DFT results

Task: estimate the HSE06 result for N_O point defect close to the interface of amorphous HfO2 on amorphous InGaZn4O7 (4.0 Å into the amorphous InGaZn4O7 from interface 2, at a site bonded to 1 Ga + 2 Zn, Fermi level at the VBM of amorphous InGaZn4O7, against N2 molecules and O2 molecules) (remark: one site in one model; includes a wider rearrangement of the stack; not converged with the cell's size; an unsure charge correction; not checked against measurements).
Answer: formation energy (charge +5) -4.73 eV

Q: What does rev-vdW-DF2 give for atomic Rh adsorbed on Rh(111) precovered with 11.9 Zn per nm² (1.01 nm² cell) (remark: this method missed its lab check on clean surfaces)?
A: The formation energy (against Rh(s)) is 0.23 eV and the change in adsorption energy from the clean surface (positive if weaker) is -1.31 eV.

Task: estimate the RPBE//rev-vdW-DF2 result for SiH2Cl adsorbed on (111)-oriented, Ni/Si-terminated NiSi after prior adsorption of 2.6 PF3 per nm² (slab cell with a surface area of 1.16 nm²) (remark: the same calculation in rev-vdW-DF2 missed its lab check on clean surfaces).
Answer: formation energy (against SiH4(g), HCl(g) and H2(g)) -0.81 eV and change in adsorption energy from the clean surface (positive if weaker) 0.37 eV

Task: estimate the optB88-vdW//rev-vdW-DF2 result for Sc(MeCp) adsorbed on Sc/Si-terminated ScSi(010) (axes c < a < b) (remark: the same calculation in rev-vdW-DF2 missed its lab check).
Answer: formation energy (against Sc(s), CH4(g) and H2(g)) 4.88 eV

Q: What does HSE06 give for hydrogen interstitial defect in amorphous In-Ga-Mg oxide of metal composition In:Ga:Mg = 1:1:1 (mean over 4 sites with 1 In + 1 Mg around the site, Fermi level at the conduction band minimum, against ½H2) (remark: a learned potential made the glass; not checked against measurements)?
A: The formation energy (charge -1, counting only the hydride at -1) is 0.59 eV.

Task: estimate the rev-vdW-DF2 result for Pt(CH2)(CH3)(cod) adsorbed on Pt(111) (cod: 1,5-cyclooctadiene) (remark: this method missed its lab check; an adsorbate's ring lies on the surface, and has nearly left its metal).
Answer: formation energy (against Pt(s), CH4(g) and H2(g)) 8.12 eV

Task: estimate the r²SCAN result for interstitial O near SiO2 on Si-strained Si0.75Ge0.25(001) (3.7 Å into the amorphous SiO2 from interface 2, bonded to 1 O + 1 Si at charge 0, bonded to 2 Si at charge -2, Fermi level at the VBM of Si0.75Ge0.25, against O2 molecules) (remark: one site in one model; its depth differs with its charge; not checked against measurements).
Answer: formation energy (charge -1) 0.89 eV

Task: estimate the rev-vdW-DF2 result for CC(O)CHC(CF2)O on Al/Cu-terminated θ-CuAl2(101) (remark: this method missed its lab check).
Answer: formation energy (against CH4(g), H2O(g), HF(g) and H2(g)) 7.41 eV

Task: estimate the r²SCAN result for a Ga vacancy near the HfO2/GaN(0001) interface (1.6 Å into the GaN from interface 2, the N face, (000-1), of GaN against HfO2, at a site bonded to 4 N, Fermi level at the VBM of GaN, against α-Ga) (remark: one site in one model; includes a wider rearrangement of the stack; not converged with the cell's size; not checked against measurements).
Answer: formation energy (charge -3) 9.12 eV

Q: What does r2SCAN+rVV10//rev-vdW-DF2 give for atomic N adsorbed on Ir(111) precovered with 2.5 Me-amd per nm² (1.61 nm² cell, Me-amd: N,N'-dimethylacetamidinate) (remark: the same calculation in rev-vdW-DF2 missed its lab check on clean surfaces)?
A: The formation energy (against NH3(g) and H2(g)) is 0.54 eV.

Task: estimate the RPBE//rev-vdW-DF2 result for CHCHCCHCCHCH on the (001) face of Al/Cu-terminated η2-CuAl in the b < c < a setting (remark: the same calculation in rev-vdW-DF2 missed its lab check).
Answer: formation energy (against CH4(g) and H2(g)) 10.29 eV

Task: estimate the HISS result for P_In near the interface of Al2O3 on InP(001) with In termination (8.6 Å into the InP from interface 2, the lower cation-terminated (001) face of InP against Al2O3, at a site bonded to 4 P, Fermi level at the VBM of InP, against black P and tetragonal In) (remark: one site in one model; a hybrid's energy for a metal is a doubtful reference; not checked against measurements).
Answer: formation energy (charge +1) 1.99 eV, formation energy (charge 0) 3.22 eV and formation energy (charge -1) 5.16 eV

Q: What does HSE06 give for an interstitial H atom near the interface of SiO2 with GaN(1-100) (4.6 Å into the amorphous SiO2 from interface 1, bonded to 1 O at charge +1, bonded to 1 Si at charge -1, Fermi level at the VBM of GaN, against H2 molecules) (remark: one site in one model; its depth differs with its charge; not checked against measurements)?
A: The formation energy (charge +1) is -2.20 eV and the formation energy (charge -1) is 4.96 eV.

Q: What does HISS give for an O vacancy near the interface of a-HfO2 on ML WSe2 (2.0 Å inside amorphous HfO2 from interface 1, site coordinated by 3 Hf, Fermi level at the valence band maximum of single-layer WSe2, relative to O2 molecules) (remark: one site in one model; the defect moves or rebonds away from this site; includes a wider rearrangement of the stack; a lower structure may be missing; not checked against measurements)?
A: The formation energy (charge +2) is 3.02 eV.

Task: estimate the HSE06 result for interstitial H near the interface of Hf0.5Zr0.5O2/SiO2 on Si(001) (0.6 Å into the amorphous SiO2 from interface 2, the first interface of SiO2 with Hf0.5Zr0.5O2, bonded to 1 O at charge +1, bonded to 1 Hf at charge -1, Fermi level at the VBM of Si, against H2 molecules) (remark: one site in one model; not checked against measurements).
Answer: formation energy (charge +1) -0.27 eV

Task: estimate the RPBE//rev-vdW-DF2 result for CHCHCHCHCH on Al-terminated NiAl(100) (remark: the same calculation in rev-vdW-DF2 missed its lab check).
Answer: formation energy (against CH4(g) and H2(g)) 5.43 eV

Q: What does r2SCAN+rVV10//rev-vdW-DF2 give for CH2 adsorbed on Ru(0001) already carrying 2.9 CH2CHCH2 adsorbates per square nanometre (slab cell with a surface area of 1.02 nm²) (remark: the same calculation in rev-vdW-DF2 missed its lab check on clean surfaces)?
A: The formation energy (against CH4(g) and H2(g)) is 0.45 eV and the change in adsorption energy from the clean surface (positive if weaker) is 0.08 eV.

Task: estimate the HSE06 result for interstitial O near the Al2O3/Si(001) interface (1.9 Å into the Si from interface 2, the lower (001) face of Si against Al2O3, bonded to 2 Si at charge 0, bonded to 2 Si at charge -2, Fermi level at the VBM of Si, against O2 molecules) (remark: one site in one model; its rebonding leaves an atom further out short of a bond; its depth differs with its charge; not checked against measurements).
Answer: formation energy (charge -1) -1.90 eV

Q: What does r²SCAN give for interstitial H near the interface of monoclinic HfO2(001) on amorphous SiO2 (0.2 Å into the amorphous SiO2 from interface 2, bonded to 1 O at charge +2, bonded to 1 Hf + 1 Si at charge -1, Fermi level at the VBM of monoclinic HfO2, against H2 molecules) (remark: one site in one model; includes a wider rearrangement of the stack; its rebonding leaves an atom further out short of a bond; the H stays a proton, with its electrons on the stack's own atoms; not checked against measurements)?
A: The formation energy (charge 0) is 1.71 eV.

Task: estimate the optB88-vdW//rev-vdW-DF2 result for atomic Ti adsorbed on Al-terminated Al3Ti(110) precovered with 5.7 Al(CH3) per nm² (1.4 nm² cell) (remark: the same calculation in rev-vdW-DF2 missed its lab check on clean surfaces; the layer rearranges into a lower form than its reference; the search may have missed a lower arrangement of the layer).
Answer: formation energy (against Ti(s)) -0.10 eV and change in adsorption energy from the clean surface (positive if weaker) -0.89 eV

Task: estimate the r²SCAN result for chlorine incorporated in place of oxygen in an amorphous In-Zn-O network (In-to-Zn ratio of 2 to 1) (replacing O at a site with unrelaxed neighbours Zn at 1.87 Å, In at 2.04 Å, Zn at 2.05 Å, Fermi level set at the CBM, relative to ½Cl2 and ½O2 reservoirs) (remark: a learned potential made the glass; not checked against measurements; one site in one model; includes a lasting rearrangement of the glass).
Answer: formation energy (charge +1) -0.17 eV

Q: What does optB88-vdW//rev-vdW-DF2 give for SiH3 adsorbed on (112)-oriented, Si-terminated tetragonal WSi2 after predeposition of 14.5 Si atoms per nm² (slab cell with a surface area of 1.24 nm²) (remark: the same calculation in rev-vdW-DF2 missed its lab check on clean surfaces; the surface itself rearranges; the search may have missed a lower arrangement of the layer)?
A: The formation energy (against SiH4(g) and H2(g)) is -1.34 eV.

Task: estimate the optB88-vdW//rev-vdW-DF2 result for SiH2CH3 adsorbed on Si-terminated MnP-type RhSi(011) (axes b < a < c) precovered with 8.8 CH3 per nm² (slab cell with a surface area of 1.58 nm²) (remark: the same calculation in rev-vdW-DF2 missed its lab check on clean surfaces; the layer rearranges into a lower form than its reference; the search may have missed a lower arrangement of the layer).
Answer: formation energy (against CH4(g), SiH4(g) and H2(g)) 0.06 eV and change in adsorption energy from the clean surface (positive if weaker) 0.99 eV

Task: estimate the r²SCAN result for an O vacancy near an interface of the Al2O3/SiO2/Si(001) stack (2.6 Å into the amorphous SiO2 from interface 4, the lower (001) face of Si against SiO2, at a site bonded to 2 Si, Fermi level at the VBM of Si, against O2 molecules) (remark: one site in one model; the defect moves or rebonds away from this site; not checked against measurements).
Answer: formation energy (charge +2) 6.25 eV and formation energy (charge +1) 6.42 eV

Q: What does optB88-vdW//rev-vdW-DF2 give for atomic O adsorbed on Mo(321) precovered with 2.7 CH2CHCH2 per nm² (1.11 nm² cell) (remark: the same calculation in rev-vdW-DF2 missed its lab check on clean surfaces)?
A: The formation energy (against H2O(g) and H2(g)) is -1.84 eV and the change in adsorption energy from the clean surface (positive if weaker) is 0.05 eV.

Q: What does r²SCAN give for Co on Si's site near the interface of pseudomorphic Si0.75Ge0.25 on Si(001) (2.1 Å into the Si0.75Ge0.25 from interface 1, at a site bonded to 4 Si, Fermi level at the VBM of Si0.75Ge0.25, against hcp Co and Si) (remark: one site in one model; not checked against measurements)?
A: The formation energy (charge 0) is 1.85 eV, the formation energy (charge -1) is 2.11 eV and the formation energy (charge -2) is 2.74 eV.

Task: estimate the r²SCAN result for vacant O site near the boundary between non-crystalline La2O3 and non-crystalline HfO2 (1.2 Å from interface 2 in a-HfO2, coordinated by 3 Hf and 1 La, E_F at the a-La2O3 VBM, chemical potential referenced to O2 molecules) (remark: one site in one model; a lower structure may be missing; not checked against measurements).
Answer: formation energy (charge +2) -0.07 eV

Task: estimate the RPBE//rev-vdW-DF2 result for atomic H adsorbed on Si-terminated tetragonal MoSi2(112) precovered with 6.5 CH3 per nm² (slab cell with a surface area of 1.24 nm²) (remark: the same calculation in rev-vdW-DF2 missed its lab check on clean surfaces; the surface itself rearranges; an adsorbed state may be short-lived; the layer has a lower arrangement that the search missed; may include a further rebuilding of the surface).
Answer: formation energy (against H2(g)) -0.24 eV and change in adsorption energy from the clean surface (positive if weaker) 0.23 eV

Q: What does r²SCAN give for a Si-site vacancy near SiO2 on Si(001), model #3 (4-fold Si-coordinated site in Si, 4.9 Å away from interface 1, E_F = E_V(Si), μ from elemental Si) (remark: one site in one model; a nearby site is lower; a lower state of another sort isn't counted; not checked against measurements)?
A: The formation energy (charge -1) is 4.25 eV.

Q: What does HSE06 give for Ga on Al's site near the interface of amorphous Al2O3 on amorphous InGa3Zn2O8 (0.3 Å into the amorphous Al2O3 from interface 2, at a site bonded to 4 O, Fermi level at the VBM of amorphous InGa3Zn2O8, against α-Ga and fcc Al) (remark: one site in one model; a hybrid's energy for a metal is a doubtful reference; not checked against measurements)?
A: The formation energy (charge +2) is 0.66 eV, the formation energy (charge +1) is 2.03 eV and the formation energy (charge 0) is 2.86 eV.

Q: What does r²SCAN give for an O vacancy close to the SiO2/Si0.5Ge0.5(001) interface, with unstrained Si0.5Ge0.5 (depth 0.0 Å in a-SiO2 from interface 1, 2-fold Si-coordinated site, E_F = E_V(Si0.5Ge0.5), O2 molecule as reference) (remark: one site in one model; not checked against measurements)?
A: The formation energy (charge 0) is 4.73 eV, the formation energy (charge -1) is 7.82 eV and the formation energy (charge -2) is 8.74 eV.

Q: What does RPBE//rev-vdW-DF2 give for SiH3SiH2 adsorbate on Co/Si-terminated CoSi(100) with a preadsorbed iPr-dad density of 0.6 nm⁻² (1.56 nm² cell, iPr-dad: 1,4-diisopropyl-1,4-diazabutadiene) (remark: the same calculation in rev-vdW-DF2 missed its lab check on clean surfaces)?
A: The formation energy (against SiH4(g) and H2(g)) is -1.47 eV.